baddeleyite-type hafnium oxide, (Sc_Hf + Y_Hf) complex, charge -1, spin 1/2, about C1 symmetry, nucleus: Hf with 7 O at 2.03 to 2.22 Å, 2.22 Å from the atom with the most spin
functional: r2SCAN on HSE06 geometries
remark: this charge is never the stable one; the isotropic part lacks core polarization
isotropic hyperfine coupling constant of ¹⁷⁷Hf: -14.1 MHz
dipolar ¹⁷⁷Hf hyperfine coupling constant T (A∥ = a_iso + 2T): -0.57 MHz